Computed values

According to HSE06, BeSb₄Si₂Zn (I4̄) has a mh* (harmonic average over directions) of 0.164 m0. At the r2SCAN+D3(BJ) level, Mg₂NbO₆Y (R3) (remark: doubtful) shows a mh* (harmonic average over directions) of 3.925 m0. At the PBEsol+D4 level, K₂Li₄PSb (Pmm2) shows a mh* (harmonic average over directions) of 0.380 m0, a GH of 13.23 GPa, a Young's modulus E in the Hill approximation of 32.82 GPa, a Poisson's ratio νH in the Hill approximation of 0.240 and a longitudinal wave velocity of the polycrystalline aggregate of 4.121 km/s. At the PBEsol level, BeCd₃S₂Te₂ (Fmm2) shows a mh* (harmonic average over directions) of 0.396 m0, a GH of 20.32 GPa, a Young's modulus E in the Hill approximation of 54.18 GPa, a Poisson's ratio νH in the Hill approximation of 0.333 and a longitudinal wave velocity of the polycrystalline aggregate of 3.895 km/s. At the optB88-vdW level, SnGe3S8 (C2/m) shows a mh* (harmonic average over directions) of 0.725 m0. At the PBEsol level, Al₃GaS₂Se₄ (Cm) shows a mh* (harmonic average over directions) of 0.433 m0, a GH of 12.21 GPa, a Young's modulus E in the Hill approximation of 31.92 GPa, a highest zone-center phonon frequency of the computed cell of 486.9 cm^-1, an enthalpy of mixing ΔH_mix from the I41md end members Ga₂SSe₂ and Al₂SSe₂ of 1.598 meV atom⁻¹ and a Poisson's ratio νH in the Hill approximation of 0.307. At the LDA level, YAgSe2 (P-421m) shows a mh* (harmonic average over directions) of 0.481 m0. At the r2SCAN+rVV10 level, Cd₆SSe₂Te₃ (Pm) shows a mh* (harmonic average over directions) of 0.228 m0. According to PBEsol, Ag₃S₃SeV (R3m) has a mh* (harmonic average over directions) of 0.650 m0, a GH of 11.74 GPa, a Young's modulus E in the Hill approximation of 31.04 GPa, an elastic tensor component C11 of 45.90 GPa and an elastic tensor component C12 of 20.96 GPa. According to TASK, Mg₆O₇Zn (I4/mmm) has a mh* (harmonic average over directions) of 0.847 m0. According to MS-B86bl, Cr₃Rb₃S₄Se₂ (P1) (remark: doubtful) has a mh* (harmonic average over directions) of 4.012 m0. According to r²SCAN, Cu₂S₃Sc₂Te (C2) has a mh* (harmonic average over directions) of 0.383 m0 and a highest zone-center phonon frequency of the computed cell of 371.9 cm^-1. According to PBEsol, LiRhSbSc (F4̄3m) has a mh* (harmonic average over directions) of 0.377 m0, a GH of 62.23 GPa, a Young's modulus E in the Hill approximation of 159.0 GPa, an elastic tensor component C11 of 170.4 GPa and an elastic tensor component C12 of 93.77 GPa. At the vdW-DF level, Mg₂Pb₄Se₅Te (P3m1) shows a mh* (harmonic average over directions) of 0.875 m0. At the PBEsol level, CaF₂SSr (P4/mmm) (superlattice with a 2 + 2 repeat) shows a mh* (harmonic average over directions) of 0.916 m0. According to LAK, InMg₄NbO₈ (F4̄3m) has a mh* (harmonic average over directions) of 1.083 m0. At the vdW-DF-cx level, ordered Mg₀.₂₅Hg₀.₇₅S (P3m1) shows a mh* (harmonic average over directions) of 0.145 m0. According to SCAN+rVV10, Sn2Pt2S4TeSe3 (Cm) has a mh* (harmonic average over directions) of 0.729 m0. According to PBEsol, HKSe (Ama2) (remark: doubtful) has a mh* (harmonic average over directions) of 2.490 m0. According to vdW-DF2, AlAuSe₂ (P4₂/m) has a mh* (harmonic average over directions) of 0.915 m0, a GH of 5.94 GPa, a Young's modulus E in the Hill approximation of 15.01 GPa, an elastic tensor component C11 of 14.69 GPa and an elastic tensor component C12 of 2.65 GPa. According to PBEsol, Ca₄Mg₂SSe₅ (C2/m) has a mh* (harmonic average over directions) of 0.399 m0, a GH of 36.24 GPa, a Young's modulus E in the Hill approximation of 89.56 GPa, a highest zone-center phonon frequency of the computed cell of 279.2 cm^-1, an enthalpy of mixing ΔH_mix from the C2/m end members Mg₆SSe₅ and Ca₆SSe₅ of 26.88 meV atom⁻¹ and a Poisson's ratio νH in the Hill approximation of 0.236. At the LDA level, BiSb3S4Br4 (P1) (remark: doubtful) shows a mh* (harmonic average over directions) of 0.961 m0. At the rSCAN level, GaO₄Ta (Cmmm) shows a mh* (harmonic average over directions) of 1.737 m0. According to r²SCAN, F₆Rb₃Sb (R3) (remark: doubtful) has a mh* (harmonic average over directions) of 8.951 m0.